- an O vacancy with added H near the interface of orthorhombic HfO2(100) on amorphous SiO2, 0.7 Å into the orthorhombic HfO2 from interface 1: HSE06 (remark: one site in one model; not checked against measurements) binding energy (positive if bound) relative to interstitial H 6.1 Å into the orthorhombic HfO2 (Fermi level at the CBM of orthorhombic HfO2) -0.03 eV